gas-phase DEA reaction CHClBr2 + e⁻ → CClBr2⁻ + H | ωB97M-V//ωB97X-D3(BJ) (remark: not checked against measurements) | thermochemical threshold at 0 K: 1.77 eV
a-Si3N4 with 4.3 NH2/nm² and 4.3 NH/nm², 2,2,6,6-tetramethyl-3,5-heptanedione (enol) adsorbed, 2.33 nm² cell | optB88-vdW//r2SCAN+rVV10 (remark: not checked against measurements; one patch of a glass that a learned potential made; the slab has a lower form) | molecular ΔE_ads (negative for binding): -1.03 eV
the aqueous cleavage of the Si-Si bond of Si(OSiH3)(SiH3)(OH)-SiH3 (a cluster model of silicon with oxygen) by water, 3 further explicit waters, in pure water, associative path | LC-ωPBE-D3(BJ)/SMD//B3LYP-D4 (remark: this method missed its lab check; the change with temperature is unreliable) | per-bond log10 TST rate (rate in s⁻¹) in water alone at T = 80 °C: -3.0 | per-bond log10 TST rate (rate in s⁻¹) in water alone at T = 160 °C: -1.7
hafnon (hafnium orthosilicate), F_O-V_O complex, charge +1, C1 symmetry, atom: the defect's F, with 1 Si and 2 Hf as neighbours | PBEsol at r2SCAN's lattice | ωE (stiffest axis, all other atoms clamped): 446 cm⁻¹
fcc aluminium, Mn_Al | RPBE (remark: the same calculation in PBEsol missed its lab check) | trace of the relaxation volume tensor: -8.0 Å³ | biaxial strain coefficient of the formation energy, (111) plane, tensile strain positive: 41 meV/% | slope of defect formation energy vs. axial tensile strain, uniaxial stress in the [100] direction: 11 meV/%
gaseous GeBr | ωB97M-V//PBE0-D3(BJ) | multiplicity (2S + 1) of the ground state: 2
gaseous Al(iPr)3⁺, doublet, cation of: triisopropylaluminium | ωB97X-D3(BJ) | shortest distance from the central aluminum atom to a ligand carbon atom: 1.937 angstrom | longest Al–C distance from the central atom to a ligand: 2.199 angstrom | min ∠C-Al-C: 109 deg | largest C–Al–C bond angle: 140 deg
amorphous In-Ga-Zn oxide (In:Ga:Zn = 1:2:1), Ga atom (bonded to 4 O; 3.19 Å from the defect) at interstitial H (charge -1; as a hydroxyl; nearest metals Zn at 2.5 Å, Zn at 2.5 Å, Zn at 2.5 Å, Ga at 3.2 Å and Ga at 3.2 Å) | HSE06 on r2SCAN geometries (remark: such values missed their lab check; a learned potential made the glass; metals trap two of the electrons, and in HSE06 such forms are almost never as stable as charge +1; includes a lasting rearrangement of the glass) | ⁷¹Ga C_Q: 10.9 MHz
freestanding ZrO2 membrane with (111) faces and 5 cation layers, derived from the centrosymmetric Pbcn polymorph, indexed on a 5.0 × 5.6 × 5.2 Å cell, with 1 HF taken up on each face per 48 Å² cell | r2SCAN on r2SCAN+rVV10 geometries (remark: not checked against measurements; the Pbcn crystal isn't quite a minimum; it may have no barrier to the lower form; only metastable) | surface formation energy (mean of both faces, relative to the crystal and free HF at 0 K): 0.52 J/m² | relative energy ΔE taking the bulk m-phase (P21/c) and isolated HF at 0 K as zero: 281.4 meV per cation | average adsorption energy E_ads per HF molecule, referenced to the clean slab (negative if favourable): -2.424 eV
bare copper(111), bis(ethylcyclopentadienyl)ruthenium adsorbed on a full inhibitor layer of pyridine (bound by pyridine → C5H4N* + ½ H2; 4.7 per nm²), 1.48 nm² cell | r2SCAN+rVV10 (remark: not checked against measurements) | molecular ΔE_ads (negative for binding): -0.63 eV
clean (110) surface of tungsten, surface W atom (bonded to 10 W, and to Br of the adsorbate; level with the adsorbate-free surface's top heavy atom; one of 4 alike) beside reacted HfBr4 (split into Br2Hf (on W) and 2 × Br (on W)), coverage 0.88 per nm² | r2SCAN on r2SCAN+rVV10 geometries (remark: other products may be lower) | ground-state QTAIM charge of W: 0.09 e | q_Bader(W) with the core hole (hole charge included): -0.48 e
2H-tungsten disulphide, As_S | r2SCAN+rVV10 | Bader charge of the As atom in charge state -1: -0.38 e
gaseous Zr(NMe2)4, name: tetrakis(dimethylamido)zirconium (TDMAZ) | ωB97M-V//ωB97X-D3(BJ) (remark: not checked against measurements; the ion is at best metastable) | EA_ad: -0.39 eV | anion vertical detachment energy: 0.23 eV
gas-phase dissociative ionization e⁻ + Co(C2Me2)(CO)(NO) → Co(C2Me2)(NO) + CO⁺ + 2 e⁻, C2Me2: 2-butyne | B2GP-PLYP-D3(BJ)//ωB97X-D3(BJ) (remark: not checked against measurements) | thermochemical threshold at 0 K: 15.68 eV
aqueous cleavage of the Si-Si bond of Si(BH3⁻)(SiH3)(OH)-SiH3 (a cluster model of silicon with boron) by water, 3 further explicit waters, in pure water, direct path with no adduct | ωB97M-V/SMD//B3LYP-D4 (remark: this method missed its lab check; in ωB97M-V/SMD it lies below a neighboring minimum, so is no barrier from that side) | free energy at 25 °C of the second activated complex (2 hydrogen transfers) relative to the sum of the individual reactant free energies: 85.1 kJ mol⁻¹
the aqueous reaction HCl + As(OH)2(OAs(OH)2) → AsCl(OH)2 + As(OH)3, undissociated molecules at 1 mol/L in pure water, no explicit solvent | PBE0-D3(BJ)/SMD//B3LYP-D4 (remark: checked against only a few measurements) | G(products) − G(reactants) at 25 °C: -41.9 kJ mol⁻¹
adsorbate-free Ge(001)-(2×1), reaction AsH3(g) → AsH2* + H* (dissociative adsorption; AsH2 goes to the Ge atom and H to the Sn atom) at neighbouring atoms of two dimers in one row (bare Ge and bare Sn), 2.56 nm² cell | HSE06-D3(BJ)//r2SCAN+rVV10 (remark: not checked against measurements; the adsorbed state is at another site) | adsorption energy before reaction, E(adsorbed) − E(separated): -1.02 eV
wurtzite GaN with 16.7% Ca and 16.7% Ge on the cation sublattice, stress-free, one quasi-random Ga32Ca8Ge8N48 cell, uniform polarization reversal through the layered hexagonal structure | DFT-PBEsol (remark: not checked against measurements) | switching barrier Eb: 359.4 meV per formula unit | ΔE(reversed − initial), same dopant site occupancy: -1.2 meV per formula unit | ½ΔP on switching, c-axis component: 125.1 μC/cm2
a-InGaO (In:Ga = 1:5), Ga atom (neighbours O at 1.77, 1.84 and 1.93 Å; nearest metal Ga at 2.82 Å; 1.97 Å from the defect) with the most spin in its sphere at an O vacancy (charge +1; the missing O was bonded to 1 In and 2 Ga; nearest metals Ga at 1.5 Å, Ga at 2.0 Å, In at 2.5 Å, Ga at 3.3 Å and Ga at 3.6 Å) | HSE06 on r2SCAN geometries (remark: not checked against measurements; a learned potential made the glass; this method's Ga and In couplings were 30 to 70% too small in two measured radicals; the isotropic part lacks core polarization; this form is never the stable one in HSE06) | isotropic average Tr(A)/3 of the ⁶⁹Ga hyperfine tensor: 1237 MHz | smallest-magnitude principal value of the ⁶⁹Ga hyperfine tensor: 1172 MHz | ⁶⁹Ga hyperfine coupling Ayy (intermediate-magnitude principal value): 1173 MHz | largest-magnitude ⁶⁹Ga A-tensor principal component: 1365 MHz
Zn2SnO4 (P4122), Sb on Sn's site, with the pure elements as reservoirs | r2SCAN with HSE06 band edges (remark: not checked against measurements) | defect formation energy at mid-gap: -0.13 eV | most stable charge state with the Fermi level at midgap: 1 e
exchange reaction WOCl4(g) + SiH(CH3)3(g) → WH(O)Cl3(g) + SiCl(CH3)3(g) | PBE0-D3(BJ)//ωB97X-D3(BJ) (remark: not checked against measurements) | H(products) − H(reactants) at 298 K: -36.8 kJ mol⁻¹
polar orthorhombic HfO2 whose cation sites are 6.25% La and 3.12% Ce, with 1.56% of the O sites vacant to compensate, stress-free, one quasi-random Hf29La2CeO63 cell, single domain, axis 1 the long one and 3 along the polarization as counted from fluorite | DFT-HSE06 (remark: not checked against measurements) | piezoelectric coefficient e33: -1.41 C m⁻² | piezoelectric coefficient e31: -1.77 C m⁻² | piezoelectric coefficient e32: -1.37 C m⁻² | piezoelectric coefficient e15: -0.34 C m⁻² | piezoelectric coefficient e24: 0.50 C m⁻²
gaseous Ni(dmamp)2, name: bis(1-dimethylamino-2-methyl-2-propoxo)nickel | PBE0-D3(BJ)//ωB97X-D3(BJ) | ΔE(singlet → triplet) excluding zero-point energy: 0.07 eV
F_O defect in a-In-Ga-Zn-O with a cation ratio of In:Ga:Zn = 1:4:1, at an O site originally bonded to Ga at 1.83 Å, Ga at 1.87 Å, Ga at 1.97 Å | HSE06 (relaxed in HSE06) (remark: a learned potential made the glass; not checked against measurements; one site in one model; the ion has left its site, so it's more like an interstitial near a neutral vacancy) | trap depth Ec − Et (+/-): -0.37 eV
gas-phase ion-pair formation e⁻ + Ga(NMe2) → Ga⁺ + NMe2⁻ + e⁻ | CCSD(T)//ωB97X-D3(BJ) (remark: not checked against measurements) | thermochemical threshold at 0 K: 8.65 eV
hydroxylated monoclinic HfO2(-111), with 2.3 terminal OH and 2.3 bridging OH per nm², reaction O-H* + AlMe2(OiPr) → O-AlMe(OiPr)* + CH4 (first ligand exchange), 1.31 nm² cell | rev-vdW-DF2//r2SCAN+rVV10 (remark: not checked against measurements) | E(pre-reaction complex) − E(surface) − E(gas-phase reactant): -2.83 eV | reaction energy after byproduct desorption, relative to the separated reactants: -3.84 eV | reaction energy at the best site found, after byproduct desorption and relative to the separated reactants: -3.94 eV | reaction energy from isolated reactants to adsorbed products (before desorption): -4.10 eV | desorption energy E_des of the gaseous product: 0.25 eV
insertion reaction HfCl4 + SiF2 → Hf(SiClF2)Cl3 in the gas phase | CCSD(T)//ωB97X-D3(BJ) (remark: the same calculation in ωB97M-V missed its lab check on transition metals' reaction enthalpies; the bond is only partly broken in the product) | H(products) − H(reactants) at 298 K: -20.4 kJ mol⁻¹
decomposition of surface-bound RuH(PF2)2 to surface-bound Ru(PF2)2 and hydrogen adatom on Ru(0001) | harmonic transition-state theory on optB88-vdW//rev-vdW-DF2 (remark: the same calculation in rev-vdW-DF2 missed its lab check on barriers; no saddle, as the path falls straight to the products) | base-10 logarithm of the forward reaction rate constant in s⁻¹ at 200 °C: 12.8 | base-10 logarithm of the forward reaction rate constant in s⁻¹ at 300 °C: 12.8 | base-10 logarithm of the forward reaction rate constant in s⁻¹ at 400 °C: 12.8 | lg(k_rev/s⁻¹) at 300 °C, site-normalised, unit coverages: 11.8
As DB [one Al, one Ga, one In back-bonded] near the Al2O3/As-terminated In0.5Ga0.5As(001) interface, 1.0 Å into the In0.5Ga0.5As from interface 2, the lower As-terminated (001) face of In0.5Ga0.5As against Al2O3, total charge +1, reaction: As-H → bare As + H in a nearby bond | DFT-HSE06 (remark: one path at one site in one model; the bonds that change differ from those named; an end point may not be fully relaxed; the products have a lower arrangement; not checked against measurements) | energy of the final state relative to the neutral passivated site alone and a hole at the valence edge of In0.5Ga0.5As: 0.76 eV
fluorosilicate glass (SiOF) with 7% F (modelled as Si36F8O68), reaction Si-O + H2 → Si-H + H-O of one molecule with one Si-O bond, at one 1.62 Å bond picked for a low transition state, with the attacked Si bonded to 1 F and 3 O, and the leaving O to 2 Si at an angle of 122° to the bond | PBE0-D3(BJ) on r2SCAN+rVV10 geometries (remark: the same calculation in r2SCAN+rVV10 missed its lab check on reaction energies; the glass is a bond-switching model) | E(product) − E(empty glass) − E(free molecule): 1.08 eV
Al(CH3)I2/Mo(111) adsorption system | r2SCAN+rVV10//rev-vdW-DF2 (remark: the same calculation in rev-vdW-DF2 missed its lab check on binding energies) | free energy of adsorption with harmonic vibrational contributions at 200 °C and 10 Pa: -3.09 eV | free energy of adsorption with harmonic vibrational contributions at 300 °C and 10 Pa: -2.80 eV | free energy of adsorption with harmonic vibrational contributions at 400 °C and 10 Pa: -2.52 eV
the gas-phase reaction Y(OtBu)3 → Y(OH)(OtBu)2 + Me2C=CH2 | PBE0-D3(BJ) (remark: not checked against measurements) | ΔH‡_298K for a single step: 267.0 kJ mol⁻¹ | ΔS‡ (298 K, 1 bar), one step: -4 J/(mol K)